1. amorphous In-Ga-Zn oxide (In:Ga:Zn = 1:3:6), Ga atom (bonded to 5 O; 3.70 Å from the defect) at an O vacancy (charge 0; the missing O was bonded to 3 In and 1 Zn; nearest metals In at 2.0 Å, Zn at 2.4 Å, In at 2.5 Å, In at 2.5 Å and In at 3.0 Å): r²SCAN (remark: not checked against measurements; a learned potential made the glass; it may ionize in a larger cell; with the core hole its sign may differ) initial-state Ga 1s binding-energy shift (relative to its element's mean in the defect-free film) 0.00 eV, initial-state Ga 1s binding-energy shift (relative to the same atom without the defect) 0.14 eV
2. the reaction SiH3CH3* → SiH2CH3* + H* on Si-terminated PtSi(011) (axes b < a < c) precovered with 17.7 Pt per nm², 1.58 nm² cell: r2SCAN+rVV10//rev-vdW-DF2 (remark: the same calculation in rev-vdW-DF2 missed its lab check on clean surfaces' barriers; an adsorbed state may be short-lived; it may split as it lands; no saddle was found on the path) energy of the proposed path's top above the adsorbed reactant 0.01 eV
3. a-HfO₂ on monolayer MoS₂, Mo atom (bonded to 5 S at 2.35 to 2.40 Å; 2.4 Å from the defect's centre; 3.0 Å into the monolayer MoS2 from the other interface) at an S vacancy (charge -1; spin moment 1 μB; 1.5 Å into the monolayer MoS2 from the interface) in a stack: PBEsol ΔSCF on HSE06+D3(BJ) geometries (remark: atoms' shifts narrowly missed their lab check; one small model of the interface) initial-state part of the Mo 3d shift (relative to the same atom without the defect) -0.74 eV, final-state (screening) part of the Mo 3d shift (relative to the same atom without the defect) -0.08 eV
4. B1 magnesium monoxide, N–N defect pair (N_O–N_O), most stable configuration of each charge state: HSE06 (remark: the supercell may bias an open shell's anisotropy; not checked against measurements) change in formation energy at a hydrostatic volume change of -1.5% (charge +3, Fermi level at the valence band top) 341 meV, change in formation energy at a hydrostatic volume change of +1.5% (charge +3, Fermi level at the valence band top) -336 meV, change in formation energy at -2% biaxial strain in the (001) plane in the most favourable orientation (charge +3, Fermi level at the valence band top) 714 meV, change in formation energy at +2% biaxial strain in the (001) plane in the most favourable orientation (charge +3, Fermi level at the valence band top) -551 meV, change in formation energy at -1% strain under uniaxial stress along [110] in the most favourable orientation (charge +3, Fermi level at the valence band top) 222 meV, change in formation energy at +1% strain under uniaxial stress along [110] in the most favourable orientation (charge +3, Fermi level at the valence band top) -57 meV
5. Si(100)-(2×1), with one OH and one H on each dimer, and every OH on the same side of the row, band of the N-C stretch of CH2 bonded to C and N (mixed with the N-C stretch of CH3 bonded to N; the higher in wavenumber of 2 such; 2 modes per cell) at the reacting site after the step O-H* + Hf(NEtMe)4 → O-Hf(NEtMe)3* + HNEtMe, 1.2 nm² cell: r2SCAN+rVV10 (remark: the product may have lower forms) mean length of the stretching bonds 1.464 Å, Cartesian force constant between the bond's two atoms (along the bond) 17.9 eV/Å², share of the named motion in the band 37 %
6. molybdenum hemicarbide (Pbcn, #60), V_C–B complex, nearest neighbors of B: 6 Mo: r²SCAN (remark: rough, from a coarse k-mesh) relaxation volume 2.2 Å³
7. the aqueous cleavage of the Si-O bond of Si(OH)F2-OSiH3 (a cluster model of SiO2) by H3PO4 with H3O⁺, 3 further explicit waters, etchant at 1 mol/L, its parts already together, associative path: ωB97M-V/SMD//B3LYP-D4 (remark: this method missed its lab check) Gibbs energy of the reactant complex relative to the separated reactants (25 °C) 28.7 kJ/mol, Gibbs energy of the first transition state relative to the separated reactants (Si-O forms, 25 °C) 42.2 kJ/mol, Gibbs energy of the first intermediate relative to the separated reactants (adduct, 25 °C) 34.5 kJ/mol, Gibbs energy of the second transition state relative to the separated reactants (H transfer, 25 °C) 61.6 kJ/mol, Gibbs energy of the second intermediate relative to the separated reactants (adduct, 25 °C) 60.6 kJ/mol, Gibbs energy of the third transition state relative to the separated reactants (Si-O breaks, 25 °C) 64.0 kJ/mol
8. 4H-carborundum, substitutional vanadium impurity at the Si site paired with the C self-interstitial, 4H polytype, charge +2, spin 1/2, on the quasi-cubic site of Si, about Cs symmetry, nucleus: C with 1 C at 1.44 Å and 3 Si at 1.90 to 1.99 Å, 2.92 Å from the atom with the most spin: DD-PBE0 on HSE06 geometries isotropic ¹³C hyperfine coupling a -3.42 MHz, axial ¹³C hyperfine coupling b (A∥ = a + 2b) 4.30 MHz, net spin on the atom (in its Voronoi cell) 0.039 electrons